Computed values

1. wurtzite AlN (P63mc), Ca on Al's site next to Ti on Al's site, in its lowest form at each charge: DD-r²SCAN (remark: its two charges lie on unlike sites or axes; not checked against measurements) trap level Et − Ev (0/-) 4.63 eV, rate of change with pressure of ET − EV for the (0/-1) level 18 meV/GPa, pressure coefficient of EC − ε(0/-1) 26 meV/GPa